Computed values

formula, space group, system, method, remark, result
orthorhombic CdSn3TeSSe2, "Amm2, No. 38", -, DFT-LDA, -, density of states within about 0.2 eV of the Fermi level 0.104 states/eV per atom
triclinic SnHfSiGeO7, "P1, No. 1", "uniaxial strain ∥ [001]: -3.6%, transverse dimensions constant", sX-LDA, -, computed band gap 3.75 eV
TiZrTa2Ge2, I4mm, -, PET-MAD-S 1.6 (machine-learned potential), without LO-TO splitting, highest zone-center phonon 252 cm-1
cubic MgZrIrCo, "F-43m, No. 216", under biaxial strain of +3% in the (110) plane, DFT (PBEsol), -, volume 15.7 Å³/atom
cubic Ni3Al, "Fm-3m, No. 225", -, DFT (r2SCAN), -, density of states within about 0.2 eV of the Fermi level 0.693 states/eV per atom; mean Fermi velocity 3.085 10⁵ m/s
orthorhombic Mg2Cd2STe3, "Pmm2, No. 25", -, PBEsol0+SOC, -, computed smallest direct gap 2.404 eV
tetragonal Zr4RuCu, "P4/mmm, No. 123", -, DFT (PBEsol), -, volume 18.7 Å³/atom
triclinic Sr2Ga2Si2PN5, "P1, No. 1", fixed Sr2Al2Si2PN5 cell, hybrid DFT (HSE06), -, computed band gap 3.67 eV
monoclinic NaLa2TlTe4, "P2/m, No. 10", -, vdW-DF3-opt2, -, lowest optical phonon at the zone centre (negative if imaginary) 35.68 cm⁻¹
orthorhombic GeSi5, "Imm2, No. 44", -1.5% uniaxial deformation along [010], DFT (PBEsol), -, "energy relative to the unstrained cell 2.276 meV/atom; uniaxial stress, positive in tension -2.381 GPa"
Zr6Ta3IrRh2, Cmmm, -, DFT (r2SCAN), -, volume 19.0 Å³/atom
tetragonal CaPd2Sn, "P4/mmm, No. 123", -, DFT (r2SCAN), -, "resistivity times mean free path, ρλ (in the basal plane) 17.54 10⁻¹⁶ Ω m²; resistivity times mean free path, ρλ (along c) 8.572 10⁻¹⁶ Ω m²"
tetragonal MgHgTe2, "P-4m2, No. 115", -, DFT (PBEsol), -, bulk modulus 39 GPa
rhombohedral YMgNS, "R-3m, No. 166", -, HSE06+D3(BJ), -, electron effective mass 0.50 m_e
Hf2CS MAX phase, -, -, WC, -, formation energy -1.44 eV/atom
trigonal Ni2HfAs2, "P-3m1, No. 164", -, DFT (PBEsol), -, lowest optical phonon at the zone centre (negative if imaginary) 87.97 cm⁻¹